We ran rev-vdW-DF2//r2SCAN+rVV10 on the etch step (*O)2SiF2 + HF(g) → (*O)SiF3 + *OH (HF breaking the Si-O back bond) on hydroxylated low-quartz SiO2(0001) with 9.7 geminal Si-OH per nm² (1.44 nm^2 surface supercell) (remark: not checked against measurements) and found that its adsorption energy E_ads prior to reaction, with negative values for exothermic adsorption is -0.62 eV, its reaction energy from the separated reactants to the product is -0.04 eV and its lowest reaction energy found among the sites, separated reactants to product is -0.29 eV.

We ran HSE06-D3(BJ)//r2SCAN+rVV10 on the reaction GeH3CH3(g) → GeH2CH3* + H* (dissociative adsorption) at the two atoms of one dimer (bare Si and bare Si) on otherwise Cl-covered Si(001)-2×1 (2.36 nm² cell) (remark: not checked against measurements) and found that its E_ads of the unreacted molecule (negative = bound) is -0.96 eV and its reaction energy relative to the separated reactants is -2.76 eV.